Calculated properties

Calculations on SnO2 (P42/mnm) with Mo on 4.17% of the Sn sites (1.1×10²¹ cm⁻³) (periodic array of neutral dopants, at the undoped r2SCAN lattice, no spin-orbit coupling) with LAK on r2SCAN geometries (remark: not checked against measurements) yield a mean energy of the lowest minority-spin Mo d level in the conduction band (above the valence band edge) of 4.09 eV, a bottom of the lowest minority-spin Mo d level in the conduction band (above the valence band edge) of 3.92 eV, a top of the lowest minority-spin Mo d level in the conduction band (above the valence band edge) of 4.17 eV, a filling of the lowest minority-spin Mo d level in the conduction band of 0.0 % and a share on Mo of the lowest minority-spin Mo d level in the conduction band of 74 %.